Computed values

Q: What does binary-encounter-Bethe (BEB) theory on G0W0 levels//ωB97X-D3(BJ) give for gaseous Mg(SMe)2 (name: bis(methanethiolato)magnesium) (remark: not checked against measurements)?
A: The total electron-impact ionization cross section at 70 eV is 17.8 Å², the total electron-impact ionization cross section at 100 eV is 16.6 Å², the total electron-impact ionization cross section at 200 eV is 12.3 Å², the total electron-impact ionization cross section at 500 eV is 6.86 Å² and the total electron-impact ionization cross section at 1000 eV is 4.07 Å².

Q: What does DFT-r2SCAN give for a substitutional silver impurity at the gallium site (AgGa) in gallium phosphide (net spin 3 μB at charge +1 and 2 μB at charge 0) (remark: the spin is unsure; a lower electronic state was found; one charge would lose its carrier to a band; such values missed their lab check)?
A: The emission width at 0 K (electron capture at charge +1) is 0.12 eV.

Task: estimate the LAK on r2SCAN geometries result for an O atom (bonded to 1 In and 2 Ga; 2.53 Å from the defect) at interstitial H (charge -1; as H on metal; nearest metals Ga at 1.6 Å, In at 2.5 Å, In at 2.8 Å, In at 3.0 Å and Ga at 3.2 Å) in a-In-Ga-O (cation ratio In:Ga = 2:1) (remark: such values missed their lab check; a learned potential made the glass; usually not the lowest form at this charge; the sign means little, as η is near 1).
Answer: quadrupole coupling C_Q of ¹⁷O -5.10 MHz

Task: estimate the DFT-HSE06 result for tantalum on the hafnium site near the interface of a-HfO2 on a-SiO2 (0.1 Å into the amorphous HfO2 from interface 2, at a site bonded to 7 O) (remark: one site in one model; this method missed its lab check).
Answer: isotropic Ta-181 hyperfine coupling of the atom with the most spin (charge state -4) 321.7 MHz